Computed values

At the r2SCAN+rVV10 level, orthorhombic Sn2O4Se [Imm2] shows a mass density of 6.39 g/cm³, a cohesion energy of 4.59 eV per atom and a density of states at the Fermi level of 0.026 per eV per atom.
At the PET-MAD, harmonic, on a structure that the potential relaxed and DFT didn't level, hexagonal Zr2SiN4 [P63/mmc] shows a lowest Γ-point optical phonon frequency from a machine-learned potential (negative if imaginary) of 79 cm-1, a highest Γ-point phonon frequency without LO-TO splitting (machine-learning potential) of 871 cm-1, a lowest phonon frequency at cell-doubling wavevectors from a machine-learning potential (negative if imaginary) of 50 cm-1 and a highest phonon wavenumber calculated with a machine-learning force field of 871 cm-1.
At the r2SCAN+U level, CuNi3O4 [C2/m] shows a G-modulus of 84 GPa and an E-modulus of 221 GPa.
At the r2SCAN level, Ga2B [P-1] shows a cell volume per atom of 16 Å3/atom.
According to r2SCAN, orthorhombic Ti3MoN5 [Cmc21] has a mass density of 5.58 g/cm³, a cohesion energy of 6.32 eV per atom and a density of states at the Fermi level of 0.20 per eV per atom.
According to r2SCAN+rVV10, monoclinic Bi2AlO5 [Cc] has a calculated smallest valence-to-conduction band separation at the same k-point of 1.21 eV.
According to r2SCAN, monoclinic lithium rhodate(IV) [C2/m] (remark: the magnetic order is undecided) has a magnetic moment per atom of 0.2 μB/atom.
At the LDA against the same mixture relaxed again level, tetragonal NiTh4N4 [I4/mmm] (compare: mixture) shows an energy above the competing phase assemblage in the local-density approximation of 6 meV/atom.